According to DFT-HSE06, N on O's site in Dy2O3 in Ia-3 has a distance from the N atom to its nearest neighbour, O (charge +4) of 1.35 Å and a displacement of the N atom from the lattice site (charge +4) of 2.18 Å.
At the DFT-HSE06 level, substitutional N on the O site in orthorhombic perovskite lead(II) zirconate in Pbam (on the 4f site with 2 Zr neighbours at a mean 2.05 Å) (remark: this charge state isn't settled) shows a distance from the N atom to its nearest neighbour, O (charge +5) of 1.26 Å, a displacement of the N atom from the lattice site (charge +5) of 1.62 Å, a distance from the N atom to its nearest neighbour, O (charge +2) of 1.36 Å, a displacement of the N atom from the lattice site (charge +2) of 0.65 Å, a distance from the N atom to its nearest neighbour, Zr (charge -1) of 2.07 Å and a displacement of the N atom from the lattice site (charge -1) of 0.22 Å.